Calculated properties

tetragonal HfNbRh6 [P4/mmm, tetragonal], Hf_Nb× defect, calculated in a cell of 32 atoms; HISS; density of states N(E) averaged over approximately EF ± 0.4 eV 0.418 states/eV per atom
monoclinic Zr2Ti3NbN6 [Pm, monoclinic], Zr_Ti× defect (site 3 of 3), relative to the pure elements, supercell of 24 atoms; r²SCAN+rVV10 (remark: doubtful: it includes the strain energy of another functional's geometry); energy of formation 0.19 eV
monoclinic Sn3Si4 [C2/m, monoclinic], Vac_Sn× defect (site 3 of 3), Sn-rich limit, 42-atom supercell; SCAN (remark: doubtful: it includes the strain energy of another functional's geometry); energy of formation 3.61 eV
tetragonal SrFeCoSi2 [I-4m2, tetragonal]; HSE06 (remark: doubtful: it includes the strain energy of another functional's geometry); formation enthalpy -0.08 eV per atom
tetragonal Hf5Zn3 [P4/mmm, tetragonal], (110) surface, 9.0-Å-thick slab; r²SCAN; specific surface energy 2.02 J m⁻²
ScCuIn [P-62m]; GGA-PBEsol; formation enthalpy -0.41 eV per atom
tetragonal Ca3Ag2Zn [P4/mmm, tetragonal], (110) surface, 10.2-Å-thick slab; HSE06 (remark: doubtful: it includes the strain energy of another functional's geometry); specific surface energy 0.61 J m⁻²
tetragonal ordered Al2Sn0.5Si0.5Se [I-4, tetragonal]; GGA-PBEsol; longitudinal wave velocity of the polycrystalline aggregate 5.200 km s⁻¹; transverse sound velocity vt of the polycrystalline aggregate 2.824 km s⁻¹; Debye characteristic temperature from elastic data 321.0 K